First-principles data

| crystal | symmetry | case | theory | density of states within about 0.2 eV of the Fermi level [states/eV per atom] |
|---|---|---|---|---|
| BeCuSe2 | No. 122 | +1% uniaxial strain along [110] | WC | 0.676 |
| Nb3Ta5 | No. 123 | - | LDA | 1.477 |